First-principles data

## HgS (Pnma)
PBEsol+D3 results
remark: doubtful: it includes the strain energy of another functional's geometry
ΔH<sub>f</sub>: -0.22 eV/atom
experiment: HgS (α (cinnabar), P3121): formation enthalpy = -58.2 kJ/mol (298 K)

## Zr<sub>4</sub>N<sub>3</sub> (I4/mmm, no. 139)
HSE06 hybrid DFT results
remark: doubtful: it includes the strain energy of another functional's geometry
ΔH<sub>f</sub>: -1.61 eV/atom

## strontium peroxide (Cmcm, no. 63), point defect Bi<sub>Sr</sub>, 1 of 12 replaced
r2SCAN meta-GGA results
total magnetic moment per cell: 1 μ_B
maximum local spin moment: 0.359 μ_B

## Y2ZrAs3 (I4/mmm), (110) surface, 11.2 Å film
r2SCAN+SOC results
calculated bandgap: 0.00 eV

## BaAgZn<sub>2</sub> (R3m, no. 160), neutral point defect V<sub>Zn</sub> (site 1 of 2), periodic cell with 32 atoms
r2SCAN meta-GGA results
mean outward relaxation of the nearest neighbours around the defect: -0.023 Å
greatest distance moved by any host atom: 0.131 Å

## Co<sub>3</sub>Pd<sub>2</sub> (P3m1, no. 156)
DFT-LDA results
average DOS within approximately ±0.4 eV of the Fermi level: 1.064 states/eV per atom
spin polarization P close to the Fermi level: -55.82 %
maximum local spin moment: 1.859 μ_B

## Ta<sub>4</sub>Nb<sub>4</sub>AsP<sub>7</sub> (Cm, no. 8), point defect Hf<sub>Ta</sub> (site 2 of 4), 1 of 8 replaced
r2SCAN+SOC results
average DOS within approximately ±0.4 eV of the Fermi level: 0.295 states/eV per atom

## vanadium monoxide (P4/nmm, no. 129), (100)-oriented surface, slab thickness = 7.0 Å
r2SCAN+D3(BJ) results
electron work function: 3.49 eV

## CaAuAs, film with its surfaces parallel to the (11-20) planes, roughly 11 angstroms thick, using the ordered phase's crystallographic axes
DFT (PBEsol) results
average DOS within approximately ±0.2 eV of the Fermi level: 0.317 states/eV per atom

## In5Al2P4Sb3 (Cm), neutral In vacancy (site 1 of 5), 42-atom cell
HSE06 hybrid DFT results
calculated electronic gap between occupied and empty levels: 0.000 eV

## Ba<sub>3</sub>Ti<sub>2</sub>PbO<sub>9</sub> (P-3m1, no. 164), point defect N<sub>O</sub> (next to 2 Ti), 1 of 18 replaced
PBEsol0 results
total magnetic moment per cell: 1 μ_B
maximum local spin moment: 0.620 μ_B

## Rh<sub>2</sub>PdSb (I4/mmm, no. 139), point defect Ni<sub>Rh</sub>, 1 of 16 replaced
DFT (PBEsol) results
substitution energy: 0.12 eV

## InGa<sub>2</sub>Al<sub>2</sub>P<sub>5</sub> (Cm, no. 8)
r2SCAN+SOC results
remark: doubtful
average electron effective mass: 0.36 m_e

## Ga<sub>4</sub>Al<sub>2</sub>PAs<sub>5</sub> (Pm, no. 6), neutral point defect V<sub>Al</sub> (site 2 of 2), 24-atom simulation cell, with respect to the elemental phases
PET-OMat-S+D3(BJ) (machine-learned potential) results
defect formation enthalpy ΔH<sub>f</sub>: 3.47 eV

## Pb<sub>5</sub>HgTe<sub>6</sub> (C2/m, no. 12), point defect S<sub>Te</sub> (site 1 of 2), 1 of 24 replaced
GAM results
remark: doubtful: it includes the strain energy of another functional's geometry
substitution energy: -0.29 eV

## SrPb<sub>3</sub>S<sub>4</sub> (Cmmm, no. 65)
rVV10 results
calculated largest gap near E<sub>F</sub>: 0.737 eV
calculated electronic gap between occupied and empty levels: 0.737 eV